First-principles data

DD-PBE0 on HSE06 geometries predicts that Ca on Al's site next to Ti on Al's site in wurtzite AlN (P63mc) (charge -1, spin 1/2, about Cs symmetry, nucleus: Ca with 5 N at 2.18 to 2.93 Å, part of the defect, 3.11 Å from the atom with the most spin) (remark: the isotropic part lacks core polarization) has an a_iso for calcium-43 of 0.18 MHz and an anisotropic ⁴³Ca hyperfine constant b (A∥ = a + 2b) of -0.20 MHz.